Calculated properties

Calculations on Ni4Pt5 [I4/mmm] with DFT-r2SCAN yield an interband ε2 (3 eV) of 12 and an interband ε2 (5 eV) of 5.3.

Calculations on V2W3Cr4 [P-3m1] with DFT-r2SCAN yield a nearest neighbours (V–Cr) of 2.54 Å and a nearest neighbours (W–Cr) of 2.56 Å.

Calculations on Ba3AuGa [Fmmm] with DFT-r2SCAN yield an interband ε2 (3 eV) of 5.6 and an interband ε2 (5 eV) of 5.1.

With DFT-r2SCAN, we obtain for La2Rh3ZnGa4 [P-4m2] a states at the Fermi level per eV per atom of its element (La 5d) of 0.87, a states at the Fermi level per eV per atom of its element (La 4f) of 0.11, a states at the Fermi level per eV per atom of its element (Rh 4d) of 0.67, a states at the Fermi level per eV per atom of its element (Zn 3d) of 0.020, a states at the Fermi level per eV per atom of its element (Ga 4s) of 0.070 and a states at the Fermi level per eV per atom of its element (Ga 4p) of 0.57.

Calculations on Ni2(O3)(SO4) [Pmn21] with r²SCAN+U yield a gap slope with pressure of 30.9 meV/GPa, a theoretical gap slope with log volume of -2.89 eV, a theoretical least direct gap slope with log volume of -3.48 eV, a log moment slope with log volume of 0.07 and a hydrostatic bulk modulus of 93.7 GPa.

With r²SCAN+rVV10, we obtain for C5H6ClN3O3 [P21/c] a field gradient Vzz (Cl) of 36.7 ×10²¹ V/m², a field gradient's asymmetry (Cl) of 0.10, a quadrupole coupling size (Cl) of 72.5 MHz and a highest NQR line (Cl) of 36.3 MHz.

Calculations on Sc5Zn2Ga5 [Immm] with DFT-r2SCAN yield a formation energy of -0.59 eV per atom.

Calculations on Mg14CdZnO16 [Pmmm] with r²SCAN shifted to the HSE06 gap yield an onset of direct absorption at 1 per μm of 5.70 eV, a theoretical onset above band gap of 1.60 eV, an onset of direct absorption at 10 per μm of 6.26 eV, a direct absorption at 589 nm of 0.00 per μm and an efficiency of an ideal solar cell 0.5 μm thick by direct absorption of 0.0 %.